Q: What does DFT-PBE give for MgGeN2 [R3m]?
A: The E_form is -0.38 eV/atom.

Q: What does PBE+U give for Gd3Pd2SiAs2 [Cmcm]?
A: The E_form is -0.99 eV/atom.

Q: What does rev-vdW-DF2 give for Mo2SeTe3 [P-3m1] (P-3m1 order with 20% unlike pairs)?
A: The E_form is -0.31 eV/atom.

Task: estimate the DFT (LDA) result for CMo2N2Nb [P-6m2] (remark: doubtful: it includes the strain energy of another functional's geometry).
Answer: E_form -1.06 eV/atom

Task: estimate the PET-OMat-S (machine-learned potential) result for SeSiSr3 [P3m1].
Answer: E_form -0.76 eV/atom

Q: What does DFT-PBE give for N7Sc4Y3 [C2/m] (C2/m order with 52% unlike pairs)?
A: The E_form is -1.78 eV/atom.

Q: What does PET-MAD-S 1.6 (machine-learned potential) give for BaMgF4 [R-3m]?
A: The E_form is -3.80 eV/atom.

Q: What does DFT-r2SCAN give for WMoS2Se2 [P-6m2] (remark: doubtful: it includes the strain energy of another functional's geometry)?
A: The E_form is -0.80 eV/atom.

Task: estimate the DFT-PBEsol result for Nb2O5 [Pmmn].
Answer: E_form -2.70 eV/atom
When Nb2O5 (phase not stated) is measured, the formation enthalpy is -463.2 kcal/mol (298 K).

Q: What does DFT (LDA) give for MoW [Cmmm]?
A: The E_form is -0.01 eV/atom.

Q: What does vdW-DF-C09 give for CPbSnTa [R3m] (remark: doubtful: it includes the strain energy of another functional's geometry)?
A: The E_form is 0.32 eV/atom.

Q: What does DFT-PBE give for CsSn2AsBr2 [P-6m2]?
A: The E_form is -0.74 eV/atom.

Task: estimate the SevenNet-l3i5 (machine-learned potential) result for anti-ThCr2Si2-type BiLa2O2.
Answer: E_form -2.70 eV/atom

Task: estimate the LDA+SOC result for AlAs [Pa-3] (remark: doubtful: it includes the strain energy of another functional's geometry).
Answer: E_form -0.34 eV/atom
Measurements on AlAs (F-43m) find a formation enthalpy of -27.8 kcal/mol (298 K).

Q: What does SCAN give for a sheet of SnGeSSe (remark: doubtful: it includes the strain energy of another functional's geometry)?
A: The E_form is -0.21 eV/atom.

Q: What does PET-OMAD-S+D3(BJ) (machine-learned potential) give for wurtzite InN [P6_3mc]?
A: The E_form is -0.07 eV/atom.
Experimentally, it has a formation enthalpy of -17.6 kJ/mol (wurtzite, 298 K).

Q: What does DFT-PBEsol give for As3In4Sb [Amm2]?
A: The E_form is -0.15 eV/atom.

Q: What does PET-OMat-S (machine-learned potential) give for PbPd3S4 [Pmmm]?
A: The E_form is -0.29 eV/atom.

Q: What does DFT-PBEsol give for Hf2Mg3O9Zr [P4/mmm]?
A: The E_form is -2.60 eV/atom.

Task: estimate the MACE-MPA-0 (machine-learned potential) result for Al4NPAs2 [Pmm2] (remark: doubtful: it includes the strain energy of another functional's geometry).
Answer: E_form -0.04 eV/atom

Task: estimate the DFT-r2SCAN result for CaHg5 [F-43m] (remark: doubtful: it includes the strain energy of another functional's geometry).
Answer: E_form -0.17 eV/atom

Q: What does vdW-DF-C09 give for AgLi3H8N4 [I-4] (remark: doubtful: it includes the strain energy of another functional's geometry)?
A: The E_form is -0.48 eV/atom.

Q: What does RPBE give for HfNW [Cm] (remark: doubtful: it includes the strain energy of another functional's geometry)?
A: The E_form is -0.62 eV/atom.

Task: estimate the DFT-PBEsol result for CaNa2ZrS4 [Pc].
Answer: E_form -1.58 eV/atom